Computed values

We ran r²SCAN on an O atom (bonded to 3 In; 3.34 Å from the defect) at an O vacancy holding two H (charge +2; as one H on metal and a hydroxyl; the missing O was bonded to 2 In, 1 Ga and 1 Zn; nearest metals In at 2.0 Å, In at 2.2 Å, Ga at 2.2 Å, Zn at 2.9 Å and Ga at 3.4 Å) in a-InGaZnO (In:Ga:Zn = 3:1:2) (remark: not checked against measurements; a learned potential made the glass; without the cell's charged background, about 0.2 eV higher per unit of positive charge; with the core hole its sign may differ) and found that its O 1s XPS binding energy shift (initial-state approximation) referenced to the mean of all O sites in the defect-free film is -0.43 eV and its O 1s BE shift (initial state only, same atom, defective minus pristine) is 0.28 eV.